Computed values

HSE06 gives Y_ad on free-standing ML 2H-WS<sub>2</sub> (remark: a further charge may be stable) a stable charge state at midgap Fermi level of 1 e, a most positive stable charge state of 2 e and a most negative stable charge state of 0.00 e.
LC-ωPBE-D3(BJ)/SMD//B3LYP-D4 gives the aqueous cleavage of the V-O bond of VO(OH)2-OVO(OH)2 (a cluster model of V2O5) by HF2⁻ (3 further explicit waters, etchant at 1 mol/L, a path on which the metal first binds the new group) (remark: this method missed its lab check; the change with temperature is unreliable; the metal has fewer neighbors than in many solids, so may react far more easily than its film; the metal may hold too few waters; ωB97M-V's barriers on metals are below measured ones; forms with a further bridge, which can be much lower, were left out) a log10 k (Eyring, per bond, k in s⁻¹, 80 °C, 1 M etchant) of 3.9.
rev-vdW-DF2//r²SCAN+rVV10 predicts that Co(CO)3(NO) adsorbed on α-cristobalite SiO2(101) with 2.4 OSiMe3 and 2.4 OH per nm² (coverage 0.61 per nm², intact) (remark: not checked against measurements; one of several forms of this termination) has an adsorption energy, negative when adsorption is favourable of -0.41 eV.
r²SCAN + transition-state theory with r²SCAN vibrations gives Ni-Al divacancy in Ni2Al3 [P-3m1] (remark: this method missed its lab check on diffusion in compounds; a lower path may exist) a log10 of the basal-plane defect diffusion coefficient in cm²/s at 300 °C of -15.7.
transition-state theory on rev-vdW-DF2//r²SCAN+rVV10 gives the reaction Ru(chd)(CO)3 → Ru(chd)(CO)2* + CO* (Ru(chd)(CO)3 = tricarbonyl(1,3-cyclohexadiene)ruthenium) at a full inhibitor layer of butanethiol (bound by BuSH → C4H9S* + ½ H2; 5.6 per nm²) on clean TiN(100) surface (1.78 nm² slab cell, gas phase at 10 Pa) (remark: not checked against measurements; from a constrained structure, not a true saddle; its electronic state is in doubt; the final products' energy is unknown; the reference layer relaxed to a lower form; with estimated vibrations) a log10(net TOF / s⁻¹) at 150 °C, without competing reactions of -83.9, a log10(net TOF / s⁻¹) at 250 °C, without competing reactions of -68.4 and a log10(net TOF / s⁻¹) at 350 °C, without competing reactions of -57.9.
transition-state theory on r²SCAN+rVV10 predicts that the reaction CoCp2 → C10H9Co* + H* (by C-H scission; CoCp2 = bis(cyclopentadienyl)cobalt) at a full inhibitor layer of aniline (bound by aniline → C6H6N* + ½ H2; 2.0 per nm²) on clean (0001) surface of cobalt (1.47 nm² slab cell, gas phase at 10 Pa) (remark: not checked against measurements; an unconfirmed saddle; assumes that the H is carried off; its electronic state is in doubt; the inhibitors move aside, over an unknown barrier; with estimated vibrations) has a log10(net TOF / s⁻¹) at 150 °C, without competing reactions of -4.1, a log10(net TOF / s⁻¹) at 250 °C, without competing reactions of -3.6 and a log10(net TOF / s⁻¹) at 350 °C, without competing reactions of -3.2.
optB88-vdW//PBE0-D3(BJ) gives the gas-phase reaction Al(C2H5)2F → AlH(C2H5)F + C2H4 (remark: the same calculation in ωB97M-V missed its lab check) an enthalpy change for the reaction at 298 K of 113.0 kJ mol⁻¹.
PBE0-D3(BJ)//ωB97X-D3(BJ) gives the gas-phase conversion of Rh(CH<sub>2</sub>CHCH<sub>2</sub>)(CO)<sub>2</sub> to RhCl(CO)<sub>2</sub> via protonolysis by HCl with release of CH<sub>3</sub>CHCH<sub>2</sub> (remark: the same calculation in ωB97M-V missed its lab check on activation energies; a lower saddle may exist) an enthalpy barrier at 298 K with respect to the free reactants on the singlet potential energy surface of 55.9 kJ mol⁻¹.
ωB97M-V//ωB97X-D3(BJ) predicts that the gas-phase dissociative ionization e⁻ + AlH(NCO) → Al(NCO)⁺ + H + 2 e⁻ (remark: not checked against measurements) has a thermochemical threshold at 0 K of 10.61 eV.
r²SCAN+rVV10 predicts that the reaction [CH2O]* + Hf(NMe2)4 → NMe2* + [CH2O]Hf(NMe2)3* (Hf(NMe2)4 = tetrakis(dimethylamido)hafnium) at a full inhibitor layer of trimethoxy(propyl)silane (bound by Si(nPr)(OMe)3 → SiC5H13O2* + CH2O* + ½ H2; 2.0 per nm²) on bare W(110) (1.48 nm² cell) (remark: an unconfirmed saddle) has a TS bond length of the reacting Hf–O pair of 2.02 Å, a TS bond length of the reacting Hf–N pair of 3.07 Å and a TS bond length of the reacting N–W pair of 2.12 Å.
CCSD(T)//PBE0-D3(BJ) gives the gas-phase reaction PMe2(NEtMe) → PMe2 + NEtMe (remark: not checked against measurements) a bond dissociation enthalpy at 298 K of 291.2 kJ mol⁻¹.
r2SCAN predicts that Li<sub>Zn</sub>–Hf<sub>In</sub> in GaInO<sub>4</sub>Zn [P2/m] (Ga and Zn ordered in rows, charge 0, on the In site with 6 O at 2.17 to 2.23 Å, atom: O with 1 Li at 1.99 Å, 1 Hf at 2.03 Å and 2 In at 2.13 to 2.15 Å, 2.0 Å from the defect) has a ground-state q<sub>Bader</sub>(O) of -1.30 e and a Δq<sub>Bader</sub>(O) relative to the pristine bulk of -0.02 e.
optB88-vdW//rev-vdW-DF2 gives CH<sub>2</sub>NCCH on the Ni/Si-terminated (111) surface of NiSi (remark: the same calculation in rev-vdW-DF2 missed its lab check) a surface binding energy of the adsorbate, E<sub>b</sub> (negative if bound) of -3.62 eV and a formation energy relative to CH<sub>4</sub>(g), NH<sub>3</sub>(g) and H<sub>2</sub>(g) of 3.50 eV.
transition-state theory on r²SCAN-D4//PBE0-D3(BJ) predicts that the gas-phase reaction MoCl5 + HF → MoFCl4 + HCl (remark: not checked against measurements; the barrier from the reactants' complex may be much higher) has a decadic logarithm of the rate per molecule (s⁻¹) at T = 200 °C with 100 Pa of the co-reactant of 2.0, a decadic logarithm of the rate per molecule (s⁻¹) at T = 300 °C with 100 Pa of the co-reactant of 2.2 and a decadic logarithm of the rate per molecule (s⁻¹) at T = 400 °C with 100 Pa of the co-reactant of 2.3.
rev-vdW-DF2 predicts that B27 SiTi has a maximum phonon frequency without LO-TO splitting of 451 cm-1, a zero-point vibrational energy (ZPVE) of 0.054 eV/atom and a phonon entropy at 298 K per mole of formula units of 40.8 J/(mol K).
r²SCAN+rVV10 predicts that Ir_4/ML-MoTe<sub>2</sub> (ML = monolayer) (remark: this method missed its lab check; reactions weren't searched for, so a lower one may exist) has an energy of a surface-bond-breaking form relative to the ground-state intact form of -2.70 eV.